cleavage of the Si–N bond of the silicon nitride cluster model Si(OH)F₂-NHSiH₃ by HF in aqueous solution, associative pathway, 3 additional explicit waters, etchant concentration 1 mol/L by PBE0-D3(BJ)/SMD//B3LYP-D4 (remark: this method missed its lab check) => reactant-complex free energy at 25 °C, referenced to the free reactants 16.4 kJ mol⁻¹, Gibbs energy change at 25 °C on going from the separated reactants to transition state 1 (Si-F formation accompanied by 2 H transfers) 36.3 kJ mol⁻¹, ΔG(INT1, adduct) at 25 °C relative to separated reactants 8.8 kJ mol⁻¹, ΔG of TS2 vs. separated reactants (H transfer, 25 °C) 12.6 kJ mol⁻¹, Gibbs free energy of the second intermediate (adduct) relative to the separated reactants at 25 °C -14.0 kJ mol⁻¹, Gibbs free energy of the product complex relative to the separated reactants at 25 °C -40.7 kJ mol⁻¹
W(110) (clean surface), reaction Mo(MeCp)(CO)2(NO) → Mo(MeCp)(CO)(NO)* + CO* (Mo(MeCp)(CO)2(NO) = dicarbonyl(methylcyclopentadienyl)(nitrosyl)molybdenum) at a full inhibitor layer of (dimethylamino)trimethylsilane (bound by SiMe3(NMe2) → SiC5H14N* + ½ H2; 2.0 per nm²), supercell area 1.48 nm², p_gas = 10 Pa by transition-state theory on rev-vdW-DF2//r2SCAN+rVV10 (remark: not checked against measurements; from a constrained structure, not a true saddle; other bonds change too; the inhibitors move aside, over an unknown barrier; the top may be a constrained point on the way into the layer; with estimated vibrations) => log10(r_net / s⁻¹) per site at 150 °C, competing reactions neglected -5.7, log10(r_net / s⁻¹) per site at 250 °C, competing reactions neglected -5.0, log10(r_net / s⁻¹) per site at 350 °C, competing reactions neglected -4.5
amorphous In-Ga-Zn oxide (In:Ga:Zn = 1:1:4), Zn atom (bonded to 4 O at 1.90 to 2.02 Å), defect-free, quenched sample 1 by r2SCAN meta-GGA (remark: such values missed their lab check; a learned potential made the glass) => nuclear quadrupole coupling constant C_Q of ⁶⁷Zn -17.9 MHz, asymmetry parameter of the nuclear quadrupole interaction 0.31
W native oxide, modeled as a-WO₃ with 4.1 OH/nm², tricarbonyl(trimethylenemethane)ruthenium adsorbed on a full inhibitor layer of butylphosphonic acid (bound by BuPO3H2 + OH* → PC4H10O3* + H2O; 1.4 per nm²), supercell area 1.46 nm², p_gas = 10 Pa by transition-state theory on rev-vdW-DF2//r2SCAN+rVV10 (remark: not checked against measurements; one patch of a glass that a learned potential made; with estimated vibrations) => log10 θeq of the intact molecule at 250 °C, neglecting reactions -8.4
one Ir atom on free-standing monolayer 1H-TaS2 with one S vacancy in the upper face by rev-vdW-DF2 (remark: the same calculation in r2SCAN+rVV10 missed its lab check) => depth of the deepest binding site below the free-atom energy (positive if bound) 6.93 eV, ΔETS for atom permeation, referenced to the gas-phase atom -4.47 eV, energy relative to bulk Ir at its deepest site 0.78 eV, saddle-point energy for Ir permeation through the sheet, relative to bulk Ir 3.25 eV, energy of the most strongly bound site measured from the adatom state on the pristine sheet -1.24 eV, energy of the penetration transition state referenced to the adatom on the pristine sheet 1.22 eV
(100)-oriented tetragonal Hf₀.₅Zr₀.₅O₂ film (P42/nmc) sandwiched between short-circuited titanium-terminated TiN(111) electrodes, 8 cation planes thick, ordered alloy, clamped to the polar phase's lattice, pseudocubic indices, fourfold axis in the plane along the polar phase's long axis, rock-salt TiN strained to fit the film, abrupt single-domain model by PBEsol with a finer k-mesh on r2SCAN+rVV10 geometries (remark: the same calculation in HSE06 missed its lab check) => electron barrier height averaged over both interfaces 0.46 eV, hole Schottky barrier φp (top and bottom interface average) 3.79 eV
orthorhombic La₂Ir₃Ge₅ in Ibam, #72, r2SCAN-relaxed structure, c < a < b by LAK => Fermi velocity averaged over the Fermi surface 4.05 ×10⁵ m/s
Co2/Rh(111), most stable isomer lying flat on the surface by DFT (PBEsol) => minimum intra-cluster Co-Co bond length 2.25 Å, nearest-neighbour distance to surface Rh 2.32 Å, cluster net charge from Bader analysis 0.48 e, Hirshfeld-partitioned net spin moment on the supported cluster 4.0 Bohr magnetons, cluster–substrate binding energy excluding the relaxation of the detached cluster (positive = bound) 6.56 eV
transfer of CH₃NCH₂ from adsorbed Mo(CH₃NCH₂) to the Mo(110) surface, leaving a Mo adatom by optB88-vdW//rev-vdW-DF2 (remark: this method puts whole depositions too far uphill) => reaction energy with each species adsorbed separately -0.18 eV
HF-aided breaking of the Si-Cl bond of SiCl(OH)₂-Cl by H2O under aqueous conditions, associative pathway, 3 additional explicit waters, etchant concentration 1 mol/L by ωB97M-V/C-PCM//B3LYP-D4 (remark: this method missed its lab check) => reactant-complex free energy at 25 °C, referenced to the free reactants 16.0 kJ mol⁻¹, relative Gibbs energy of TS1 (Si-O formation, 25 °C, separated reactants taken as zero) 47.7 kJ mol⁻¹, ΔG of the adduct intermediate with respect to the separate reactants at 25 °C 30.5 kJ mol⁻¹, Gibbs free energy ΔG at 25 °C of the second transition state, involving cleavage of the Si–Cl bond and 3 hydrogen transfers, referenced to infinitely separated reactants 37.1 kJ mol⁻¹, Gibbs free energy of the product complex relative to the separated reactants at 25 °C -7.2 kJ mol⁻¹
4H-SiC in P63mc, Ga on Si's site, 4H polytype, hexagonal (h) Si site, charge -1 by HSE06 hybrid DFT (remark: from a small supercell, whose images affect the defect strongly) => on-site spring constant k_min of gallium in the most compliant direction 18.9 eV/Å², on-site force constant of Ga along the intermediate principal axis 19.6 eV/Å², on-site IFC of Ga (stiffest axis) 19.6 eV/Å²
a-SiC:H with 42 at.% H (modeled as Si₄₀C₄₄H₆₀), one CH4 molecule, diffusion bottleneck in a single cell, its center 1.55 Å from the closest atom of the guest-free glass, closest contact d(H···H) = 1.59 Å by r2SCAN+rVV10 (remark: the glass is a bond-switching model) => jump length across the barrier 2.5 Å, largest shift in position of a glass atom from before to after the hop 1.2 Å, hopping barrier for that one jump from its shallower minimum, using coarser settings 0.47 eV, single-jump Ea from the more stable side (coarser settings) 0.58 eV
clean TiN(100) surface, reaction RuO4 → RuO3* + O* at a full inhibitor layer of pyrrole (bound by pyrrole → C4H4N* + ½ H2; 3.9 per nm²), less one molecule per cell,, supercell area 1.78 nm², p_gas = 10 Pa by transition-state theory on r2SCAN+rVV10 (remark: not checked against measurements; an unconfirmed saddle; the inhibitors move aside, over an unknown barrier; with estimated vibrations) => log10 of the fraction of impinging molecules that react at 250 °C 0.0
CHCN* on Hf/N-terminated HfN(100) by optB88-vdW//rev-vdW-DF2 (remark: the same calculation in rev-vdW-DF2 missed its lab check; the program warned about an electronic state) => formation energy referenced to gas-phase CH₄, NH₃ and H₂ 1.88 eV
amorphous InGaZnO4, O atom (bonded to 2 In, 1 Ga and 1 Zn at 2.03 to 2.24 Å), defect-free, quenched sample 6 by r2SCAN meta-GGA (remark: such values missed their lab check; a learned potential made the glass) => ¹⁷O C_Q 4.27 MHz, asymmetry parameter of the nuclear quadrupole interaction 0.62
YAG (Y₃Al₅O₁₂) in Ia3̄d, #230, tungsten substitutional on aluminum, lattice site of multiplicity 16 and Wyckoff letter a, bonded to 6 O, bond lengths averaging 1.92 Å by r2SCAN with HSE06 band edges => ZPL for capture of a valence-band hole (initial charge state +1) 3.43 eV, lattice reorganization energy λ (h⁺ capture, initial q = +1) 1.06 eV, mean phonon energy Eph for capture of a hole by the +1 charge state 85 meV, HR factor S, lower limit (h⁺ capture, charge state +1) 12.5, classical barrier ΔEb for non-radiative hole capture in the +1 charge state 1.34 eV, 300 K emission peak width (FWHM) for capture of a VBM hole by the +1 charge state 0.73 eV
aqueous reaction Si(NH₂)₃-N(SiH₃)₂ + H₂F₃⁻ (Si–N scission, SiN_x cluster model), associative pathway, 3 additional explicit waters, etchant concentration 1 mol/L by B3LYP-D4/C-PCM (remark: this method missed its lab check; probably overstates the barrier, as another protonated group would leave first; ωB97M-V's Si-N barriers are far below those from measured etch rates) => Gibbs free energy at 25 °C of the upper point relative to the lower point (points taken from the ωB97M-V barrier) 58.9 kJ mol⁻¹
thermal ALD of Ir on Ir(211) from Ir(C2H4)2Cp, then NH3, doses: 10 Pa for 2 s then 100 Pa for 10 s, with 5 s purges by a mean-field microkinetic model on RPBE//rev-vdW-DF2 (worse than guessing on published processes) (remark: this model missed its lab check; every site acts as a step edge in the model; the precursor already loosens a ligand as it lands; the model has no sink for the precursor's carbon, so any that stays limits growth) => T_low of the atomic layer deposition window, scanned from 50 to 400 °C 225 °C
amorphous indium-zinc oxide (1:2 In:Zn), In atom (bonded to 5 O; 3.23 Å from the defect) at interstitial H (charge +1; as a hydroxyl; nearest metals Zn at 2.4 Å, Zn at 2.6 Å, Zn at 2.6 Å, In at 2.7 Å and Zn at 2.8 Å) by r2SCAN meta-GGA (remark: such values missed their lab check, which had only other elements; a learned potential made the glass) => ¹¹⁵In NQCC (C_Q) -187 MHz, asymmetry parameter of the nuclear quadrupole interaction 0.05
gaseous Ni(O2CH)2, name: bis(formato)nickel by r2SCAN-D4//ωB97X-D3(BJ) (remark: not checked against measurements; a ground state's spin is unsure) => ionization energy without geometry relaxation 10.07 eV, ionization energy (adiabatic) 9.12 eV, vertical EA 1.02 eV, EA_ad 1.75 eV
additional K atom in BPSG containing three B and two P atoms for every 14 Si atoms, EF at midgap by HSE06 on r2SCAN geometries (remark: not checked against measurements; the glass is a bond-switching model) => q of the most stable charge state 1 e
low quartz (SiO₂), carbon substitutional on oxygen paired with an arsenic substitutional on silicon, charge 0, spin 1/2, about C1 symmetry, nucleus: O with 1 Si at 1.61 Å and 1 As at 1.79 Å, 2.67 Å from the atom with the most spin by r2SCAN on HSE06 geometries => ¹⁷O quadrupolar coupling constant CQ -6.09 MHz, site spin magnetisation (Voronoi-cell integration) 0.019 electrons
Al(CH3CH(CH2)CH3)Cp adsorbed on Al/Ir-terminated IrAl(110) by RPBE//rev-vdW-DF2 (remark: the same calculation in rev-vdW-DF2 missed its lab check) => ΔEf (vs. Al(s), CH₄(g), H₂(g)) 8.02 eV
gaseous Lu(OiPr)3 by PBE0-D3(BJ) => r(Lu-O) between the central atom and the ligand 1.991 Å, intrinsic atomic orbital charge on the central Lu 1.35 e, Bader partial charge on the Lu centre 2.22 e